monoclinic NaTiO5As (P2_1/c, #14) by r²SCAN → mean phonon frequency (Na) 171 cm-1, mean phonon frequency (Ti) 315 cm-1, mean phonon frequency (As) 333 cm-1, mean phonon frequency (O) 457 cm-1
tetragonal ScLaGe (I4/mmm, #139) by r²SCAN → mean phonon frequency (La) 97 cm-1, mean phonon frequency (Sc) 165 cm-1, mean phonon frequency (Ge) 135 cm-1
LiCl·H2O (Cmcm) by r²SCAN → mean phonon frequency (Li) 278 cm-1, mean phonon frequency (O) 399 cm-1, mean phonon frequency (H) 1664 cm-1, mean phonon frequency (Cl) 136 cm-1
orthorhombic KHg(CN)2Cl·H2O (Pnma, #62) by r2SCAN+rVV10 → mean phonon frequency (K) 113 cm-1, mean phonon frequency (Hg) 71 cm-1, mean phonon frequency (C) 664 cm-1, mean phonon frequency (O) 344 cm-1, mean phonon frequency (N) 499 cm-1, mean phonon frequency (H) 1638 cm-1
KAlH4 (Pnma) by r²SCAN → mean phonon frequency (K) 94 cm-1, mean phonon frequency (Al) 231 cm-1, mean phonon frequency (H) 970 cm-1
GdCu3Fe4O12 (Im-3) by r2SCAN+U → mean phonon frequency (Gd) 105 cm-1, mean phonon frequency (Cu) 270 cm-1, mean phonon frequency (Fe) 251 cm-1, mean phonon frequency (O) 442 cm-1
LiCa3OsO6 (R-3c) by r²SCAN → mean phonon frequency (Li) 291 cm-1, mean phonon frequency (Ca) 219 cm-1, mean phonon frequency (Os) 195 cm-1, mean phonon frequency (O) 401 cm-1
M-type TaLuO4 (C2/c, #15) by r²SCAN → mean phonon frequency (Lu) 132 cm-1, mean phonon frequency (Ta) 186 cm-1, mean phonon frequency (O) 464 cm-1
LuNb6Cl18 (R-3) by r2SCAN+rVV10 → mean phonon frequency 202 cm-1, Debye temperature of the mean phonon frequency 387 K, widest phonon gap 25 cm-1, zero point energy 37.5 meV/atom, isochoric specific heat at 298 K 0.415 J/(g K)
monoclinic Sr2PtO8H8 (P2_1/c, #14) by r²SCAN → mean phonon frequency (Sr) 131 cm-1, mean phonon frequency (Pt) 183 cm-1, mean phonon frequency (O) 408 cm-1, mean phonon frequency (H) 1673 cm-1
orthorhombic Rb2P3 (Fmmm, #69) by r2SCAN+rVV10 → mean phonon frequency (Rb) 74 cm-1, mean phonon frequency (P) 247 cm-1
tetragonal SrHI (P4/nmm, #129) by r2SCAN+rVV10 → mean phonon frequency (Sr) 111 cm-1, mean phonon frequency (H) 839 cm-1, mean phonon frequency (I) 74 cm-1
OII-HfO2 by r²SCAN → mean phonon frequency (Hf) 163 cm-1, mean phonon frequency (O) 483 cm-1
Dy3FeGaS7 (P63) by r²SCAN → mean phonon frequency (Dy) 97 cm-1, mean phonon frequency (Fe) 137 cm-1, mean phonon frequency (Ga) 191 cm-1, mean phonon frequency (S) 245 cm-1
monoclinic ZnNa2Ge2S6 (Cc, #9) by r²SCAN → mean phonon frequency (Na) 128 cm-1, mean phonon frequency (Zn) 144 cm-1, mean phonon frequency (Ge) 211 cm-1, mean phonon frequency (S) 243 cm-1
tetragonal GaCuCl4 (P-42c, #112) by r²SCAN → mean phonon frequency (Cu) 90 cm-1, mean phonon frequency (Ga) 191 cm-1, mean phonon frequency (Cl) 181 cm-1